Computed values

Calculations on a neutral C vacancy (site 2 of 2) in TiMoC in R3m (24-atom cell, from the pure elements) with PBEsol yield a formation energy E<sub>f</sub> of 1.9 eV.
Calculations on a neutral Sb vacancy defect (site 1 of 6) in ordered In<sub>0.375</sub>Ga<sub>0.625</sub>Sb in Pmm2, No. 25 (supercell size: 32 atoms, reference: pure elements) with r2SCAN (remark: doubtful) yield a formation energy E<sub>f</sub> of 3.1 eV.
Calculations on a neutral N self-interstitial in ordered In<sub>0.125</sub>Ga<sub>0.75</sub>Al<sub>0.125</sub>N in P3m1, No. 156 (supercell size: 48 atoms, reference: pure elements) with LDA (remark: doubtful: it includes the strain energy of another functional's geometry) yield a formation energy E<sub>f</sub> of 3.5 eV.
With MACE-MPA-0+D3(BJ) (machine-learned potential), we obtain for a neutral As vacancy defect in Rb<sub>2</sub>NaAsF<sub>6</sub> in Fm-3m, No. 225 (supercell size: 40 atoms, reference: pure elements) (remark: doubtful) a formation energy E<sub>f</sub> of 5.8 eV.